- W (Im-3m, #229), interstitial O at the ⟨100⟩ edge dislocation, b = ⟨100⟩, ξ ∥ ⟨011⟩, (011) glide plane, defect repeated periodically every 8.9 Å along the line: PBEsol shortest bond length of O at the dislocation core 2.03 angstrom, Löwdin atomic charge of O at the dislocation core -0.53 e, distance r from the core center, most stable site 1.8 angstrom, excess Voronoi volume of its most stable site in the clean dislocation core 14.2 %
- BAs (F-43m), interstitial O at the B core of the 30° Shockley partial, Burgers vector 1/6⟨112⟩, line along ⟨110⟩, glide plane (111), core structure: glide set, with its core atoms paired along the line, one defect per 13.5 Å of line: r2SCAN nearest-neighbor distance of O in bulk, q = 0 1.38 angstrom, Löwdin charge of O in the bulk, charge state 0 -0.59 e, bulk defect relaxation volume (q = 0) 12.5 Å^3